DFT results

formula; symmetry; system; functional; remark; result
(CH3)2NNH2(ads) on TiN(100) with N/Ti termination; -; -; r²SCAN+rVV10//rev-vdW-DF2; the same calculation in rev-vdW-DF2 missed its lab check on binding energies; "adsorption free energy in the harmonic approximation at 200 °C and 10 Pa 0.08 eV; adsorption free energy in the harmonic approximation at 300 °C and 10 Pa 0.35 eV; adsorption free energy in the harmonic approximation at 400 °C and 10 Pa 0.62 eV"
La-Nb co-doped m-HfO2 (P21/c), 6.25 cat% La and 6.25 cat% Nb; -; clamped to the polar phase's (001) plane at -2% biaxial strain, in its own lowest orientation, one quasi-random Hf28La2Nb2O64 cell; r²SCAN+rVV10; -; "mass density 9.917 g/cm^3; effective polar phonon wavenumber 343 1/cm"
stepped H-covered Si(001)-(2×1) with SB steps of the nonrebonded type; -; "reaction Si2H6(g) + H* → SiH3* + SiH4(g) (exchange with a surface group; the molecule's Si atom gives one of its own H atoms to the leaving group, and takes the surface's) at a surface Si atom at a step's edge, 4.73 nm² cell"; ωB97M-V//r²SCAN+rVV10; not checked against measurements; "energy of adsorption before reaction, with negative values for bound states -0.39 eV; energy change on going from the separated reactants to the separated products -0.20 eV; ΔE_rxn from the separated reactants to the adsorbed products, prior to desorption -0.47 eV; desorption energy E_des (gaseous product) 0.27 eV"
orthorhombic Pca2₁ ZrO2; -; (111) film at +1% biaxial strain, uniform polarization reversal with the polar and spacer layers swapping roles; HSE06 on r²SCAN+rVV10 geometries; not checked against measurements; polarization switching barrier 37.0 meV per formula unit
HfZrO4; P-1; Pb on Zr's site, an ordered alloy; HSE; "spin-orbit coupling matters here, and is left out; the host's gap may be too narrow"; "trap level Et − Ev (2-/0) 3.17 eV; trap depth Ec − Et (2-/0) 2.28 eV"
a single Co adatom on Cu(110); -; -; RPBE; the same calculation in r2SCAN+rVV10 missed its lab check on metal adatoms; E_ads (vs. isolated atom, negative = bound) -2.979 eV
Ru; P63/mmc; under a constant hydrostatic pressure of 4 GPa, in tension along [0001], other stresses relaxed, stress and strain counted from the hydrostatic state; RPBE; -; "true axial stress σt under 1% tensile strain 5.39 GPa; true axial stress σt under 2.5% tensile strain 13.0 GPa; true axial stress σt under 5% tensile strain 24.2 GPa; true axial stress σt under 7.5% tensile strain 33.6 GPa"
one adsorbed Al atom at an A-type step (square microfacet) of Al(111) with an alternating Al–Si step edge; -; -; r²SCAN+rVV10; "the adatom is metastable, as it's lower once it enters or rearranges the surface; the added element's arrangement is assumed"; relative energy of the lower-edge step site (terrace = 0) -0.688 eV
In-Ga-Zn oxide (amorphous, 5:1:3 metal atomic ratio); -; "In atom (bonded to 5 O; 3.93 Å from the defect) at an O vacancy holding two H (charge 0; as two H on metals; the missing O was bonded to 3 In and 1 Zn; nearest metals In at 1.9 Å, In at 2.5 Å, In at 2.5 Å, Zn at 2.6 Å and In at 3.6 Å)"; HSE06 on r²SCAN geometries; "such values missed their lab check, which had only other elements; a learned potential made the glass"; QCC C_Q for In-115 170 MHz
gaseous Zr(OMe)⁺; -; triplet, cation of: methoxozirconium; PBE0-D3(BJ)//ωB97X-D3(BJ); the singlet is spin-contaminated, so the true gap is probably about twice this; singlet–triplet electronic energy gap (ES − ET) 0.23 eV
interstitial Cu in amorphous HfSiO4; -; charge -1, Fermi level at mid-gap, mean over cells' lowest sites; HSE06 on r²SCAN geometries; "not checked against measurements; a learned potential made the glass"; solution energy (atomic Cu reference) 0.29 eV
the gas-phase ion-pair formation e⁻ + SiH(NH2)3 → SiH(NH2)2⁺ + NH2⁻ + e⁻; -; -; B2GP-PLYP-D3(BJ)//ωB97X-D3(BJ); not checked against measurements; thermochemical onset at 0 K 9.83 eV
bare Co(0001) slab; -; "O atom (in CH3O2S; bonded to S, and to Co of the surface) of reacted MeSO3H (split into CH3O2S (on Co) and OH (on Co)), coverage 1.19 per nm²"; PBEsol ΔSCF on r²SCAN+rVV10 geometries; "not checked against measurements; other products may be lower"; core-level O 1s binding-energy shift (relative to O bonded to S in gaseous MeSO3H, after adding the adsorbate-free surface's work function) -2.39 eV
low-density amorphous InGaZnO4 (5.24 g/cm³); -; "O atom (bonded to 2 Ga and 1 Zn; to 1 In, 1 Ga and 1 Zn without the defect; 1.89 Å from the defect) at an O vacancy (charge +2; the missing O was bonded to 2 Ga and 1 Zn; nearest metals Ga at 2.2 Å, Zn at 2.3 Å, Ga at 2.6 Å, Zn at 3.0 Å and Ga at 3.3 Å)"; LAK on r²SCAN geometries; "such values missed their lab check; a learned potential made the glass; the structure isn't a minimum in HSE06; includes a lasting rearrangement of the glass"; C_Q(¹⁷O) 5.00 MHz
AlN(10-10), with one NH2 on each top Al and one H on each top N, after adsorbing 8.6 HCl per nm²; -; 0.93 nm² cell; r²SCAN+rVV10; from a provisional projection; "mean ICOHP in the starting surface of the aluminum–nitrogen back bonds that remain intact, surface Al subsequently bonded to 1 added Cl -5.41 eV; final-state average ICOHP of the unbroken back bonds to N of surface Al atoms having 1 added Cl neighbours -5.49 eV"
two-atom system of uncharged Pd and Pt in free space; -; lowest electronic state found; scalar-relativistic r²SCAN; -; "energy of the next electron configuration found above the lowest at 1 Å separation 0.43 eV; energy of the next electron configuration found above the lowest at 1.1 Å separation 0.46 eV; energy of the next electron configuration found above the lowest at 1.2 Å separation 0.85 eV; energy of the next electron configuration found above the lowest at 1.3 Å separation 0.10 eV; energy of the next electron configuration found above the lowest at 1.4 Å separation 0.01 eV; energy of the next electron configuration found above the lowest at 1.5 Å separation 0.22 eV"
a-In-Ga-O (cation ratio In:Ga = 1:2); -; 48 Ga atoms, defect-free, quenched sample 1; r²SCAN; "such values missed their lab check; a learned potential made the glass"; "all-site mean magnitude of C_Q (eQV_zz/h) for ⁷¹Ga 17.3 MHz; mean absolute ⁷¹Ga C_Q of the 18 GaO4 sites 16.1 MHz; mean absolute ⁷¹Ga C_Q of the 27 GaO5 sites 17.4 MHz; mean absolute ⁷¹Ga C_Q of the 3 GaO6 sites 23.3 MHz"
amorphous-state HfF4; -; reaction Hf* + 4 F* + 4 HCOOH(g) → Hf vacancy + Hf(HCOO)4(g) + 4 HF(g) at a top Hf atom (originally bonded to 6 F), 1.39 nm² cell; HSE06-D3(BJ)//r²SCAN+rVV10; "r2SCAN+rVV10 missed its lab check on which materials etch; one site of one small amorphous model"; overall reaction energy per removed atom 3.46 eV
La on Hf's site in a stack of monoclinic HfO2(001) between TaC(001) electrodes; -; 2.6 Å from the electrode's outer plane at interface 1, at a site bonded to 1 C + 5 O, 7.5×10¹³ per cm²; GGA-PBEsol; "one site in one model; includes another atom's leaving its site"; "number of electrons the electrode gains from the defect, from Bader analysis -0.25; Bader charge of the La atom 1.86 e"
gas-phase dissociation SiH3(hfac)⁺ (in loosely held pieces) → SiH2(hfac) + H⁺; -; hfac: hexafluoroacetylacetonato; ωB97M-V//ωB97X-D3(BJ); not checked against measurements; E_diss at 0 K 5.92 eV
amorphous Al2O3 with a surface F coverage of 7.2 nm⁻²; -; etch step HCl(g) → Cl (on 1 Al) + H (on 1 O) (HCl splitting its H-Cl bond, starting over Al and O), 1.11 nm² cell; transition-state theory on RPBE//r²SCAN+rVV10; "not checked against measurements; a lower path may exist; a surface atom is also pulled from its site; one patch of a glass that a learned potential made; the surface is metastable, as it has a lower form"; "log10 of the rate of passage through the TS in s⁻¹ per free site from the gas-phase reactant at 1 Torr and 250 °C 0.7; log10 of the rate of passage through the TS in s⁻¹ per free site from the gas-phase reactant at 1 Torr and 600 °C 1.5; log₁₀[k(25 °C)/s⁻¹] for reaction from the adsorbed complex 5.6; log₁₀[k(250 °C)/s⁻¹] for reaction from the adsorbed complex 8.8"
NH3 on S's site in free-standing monolayer 2H-MoS2; -; -; r²SCAN+rVV10; such values missed their lab check; "trap level Et − Ev (+/2+) -0.65 eV; trap depth Ec − Et (+/2+) 2.42 eV; Fermi-level position of the +2/+1 charge-state transition, with the vacuum level as zero -6.81 eV"
gas-phase reaction InH2(OiPr) → InH2(OH) + propene; -; -; transition-state theory on r²SCAN-D4//PBE0-D3(BJ); not checked against measurements; "log10[k∞(200 °C)/s⁻¹] -12.5; log10[k∞(300 °C)/s⁻¹] -7.9; log10[k∞(400 °C)/s⁻¹] -4.6"
gaseous GaF3; -; name: gallium trifluoride; ωB97M-V without VV10//ωB97X-D3(BJ); not checked against measurements; mean static electronic polarisability 3.65 Å³